Computed values

(010) orthorhombic TiPdSi$_2$ surface in Pmc2$_1$, 14.3-Å-thick slab | WC | work function φ: 4.6 eV
Lu2IrAgBi2 in R3m, neutral Bi vacancy (4-fold site), 24-atom cell | rev-vdW-DF2 | DOS near E$_F$ (about ±0.4 eV): 0.287 states/eV per atom
D023 ZrAl3 in I4/mmm | GGA-PBE | DOS near E$_F$ (about ±0.2 eV): 0.272 states/eV per atom
CdCl2 in R-3m, sheet, 2 layers | r²SCAN | ionisation energy: 8.4 eV